Calculated properties

At the transition-state theory on r²SCAN+rVV10 level, MoCl5 adsorbed on a full inhibitor layer of (dimethylamino)trimethylsilane (bound by SiMe3(NMe2) → SiC5H14N* + ½ H2; 1.9 per nm²), less one molecule per cell, on clean (110) facet of Cu (1.08 nm² cell, gas at 10 Pa) (remark: not checked against measurements; the inhibitors move aside, over an unknown barrier; with estimated vibrations) shows a common logarithm of the fraction of sites occupied by the intact molecule at equilibrium at 400 °C, disregarding reactions of 0.0.
According to transition-state theory on rev-vdW-DF2//r²SCAN+rVV10, Hf(NO3)4 adsorbed on a full inhibitor layer of butanethiol (bound by BuSH → C4H9S* + ½ H2; 6.1 per nm²) on clean (110) facet of W (1.48 nm² cell, gas at 10 Pa) (remark: not checked against measurements; the adsorbed precursor is ionized, so this holds only at about one per cell; with estimated vibrations) has a common logarithm of the fraction of sites occupied by the intact molecule at equilibrium at 250 °C, disregarding reactions of -6.7.
According to transition-state theory on r²SCAN+rVV10, tricarbonyl(trimethylenemethane)ruthenium adsorbed on a full inhibitor layer of phenylphosphonic acid (bound by PhPO3H2 → PC6H6O3* + ½ H2; 4.5 per nm²) on bare TiN(100) (1.78 nm² cell, gas at 10 Pa) (remark: not checked against measurements; its electronic state is in doubt; with estimated vibrations) has a common logarithm of the fraction of sites occupied by the intact molecule at equilibrium at 250 °C, disregarding reactions of -10.5.
At the transition-state theory on r²SCAN+rVV10 level, tetrakis(dimethylamido)titanium adsorbed on disordered RuO2 layer on Ru(0001), with 3.8 OH per nm² (a model of ruthenium's native oxide) (1.57 nm² cell, gas at 10 Pa) (remark: not checked against measurements; includes a change of the surface's moments; includes a rearrangement of the surface; one patch of a glass that a learned potential made) shows a common logarithm of the fraction of sites occupied by the intact molecule at equilibrium at 250 °C, disregarding reactions of 0.0.
According to transition-state theory on r²SCAN+rVV10, H2 adsorbed on amorphous TiO2 with 4.1 OH per nm², carrying the product of O-H* + Mo(MeCp)(CO)2(NO) → O-Mo(CO)2(NO)* + MeCpH (1.46 nm² cell, gas at 10 Pa) (remark: not checked against measurements; one patch of a glass that a learned potential made; with estimated vibrations) has a common logarithm of the fraction of sites occupied by the intact molecule at equilibrium at 250 °C, disregarding reactions of -9.3.
According to transition-state theory on r²SCAN+rVV10, trichloro(cyclopentadienyl)hafnium adsorbed on a full inhibitor layer of aniline (bound by aniline + OH* → C6H6N* + H2O; 4.2 per nm²) on amorphous HfO2 with 6.7 OH per 100 Å² of surface (1.19 nm² cell, gas at 10 Pa) (remark: not checked against measurements; one patch of a glass that a learned potential made; with estimated vibrations) has a common logarithm of the fraction of sites occupied by the intact molecule at equilibrium at 250 °C, disregarding reactions of -9.0.
At the transition-state theory on ωB97M-V//r²SCAN+rVV10 level, bis(ethylcyclopentadienyl)ruthenium adsorbed on a full inhibitor layer of (dimethylamino)dimethyl(3,3,3-trifluoropropyl)silane (bound by SiMe2(C2H4CF3)(NMe2) + H* → SiC5H10F3* + C2H7N; 2.1 per nm²), less one molecule per cell, on amorphous SiO2 with 4.1 OH per nm² (1.45 nm² cell, gas at 10 Pa) (remark: not checked against measurements; one patch of a glass that a learned potential made; the slab has a lower form; with estimated vibrations) shows a common logarithm of the fraction of sites occupied by the intact molecule at equilibrium at 250 °C, disregarding reactions of -2.8.
At the transition-state theory on r²SCAN+rVV10 level, tris(tert-butoxy)(hydroxy)silane adsorbed on a full inhibitor layer of butanethiol (bound by BuSH → C4H9S* + ½ H2; 5.7 per nm²) on clean (0001) facet of Ru (1.57 nm² cell, gas at 10 Pa) (remark: not checked against measurements; with estimated vibrations) shows a common logarithm of the fraction of sites occupied by the intact molecule at equilibrium at 250 °C, disregarding reactions of -9.4.
According to transition-state theory on optB88-vdW//r²SCAN+rVV10, H2O adsorbed on a full inhibitor layer of butylphosphonic acid (bound by BuPO3H2 + H* → PC4H10O3* + H2; 5.1 per nm²) on Si(100)-(2×1):H with one H per dimer atom (1.18 nm² cell, gas at 10 Pa) (remark: r2SCAN+rVV10 missed its lab check on layers' densities and losses) has a common logarithm of the fraction of sites occupied by the intact molecule at equilibrium at 250 °C, disregarding reactions of -8.3.
According to transition-state theory on r²SCAN+rVV10, RuO4 adsorbed on Si0.5Ge0.5(100), with OH on each dimer's Si and H on its Ge, on alternate sides of the row (1.22 nm² cell, gas at 10 Pa) (remark: not checked against measurements; a lower, reacted state exists; an electron probably moves on adsorption; one random arrangement of the alloy) has a common logarithm of the fraction of sites occupied by the intact molecule at equilibrium at 250 °C, disregarding reactions of -4.6.
According to transition-state theory on HSE06-D3(BJ)//r²SCAN+rVV10, MoCl5 adsorbed on wurtzite ZnO(0001) surface hydroxylated with 5.6 OH/nm² at bridging sites (1.08 nm² cell, gas at 10 Pa) (remark: not checked against measurements; includes a rearrangement of the surface; the polar slab has an unscreened field) has a common logarithm of the fraction of sites occupied by the intact molecule at equilibrium at 250 °C, disregarding reactions of 0.0.
At the transition-state theory on rev-vdW-DF2//r²SCAN+rVV10 level, MoF6 adsorbed on a full inhibitor layer of butanethiol (bound by BuSH → C4H9S* + ½ H2; 5.9 per nm²), less one molecule per cell, on bare Mo(110) (1.54 nm² cell, gas at 10 Pa) (remark: not checked against measurements; with estimated vibrations) shows a common logarithm of the fraction of sites occupied by the intact molecule at equilibrium at 400 °C, disregarding reactions of -0.2.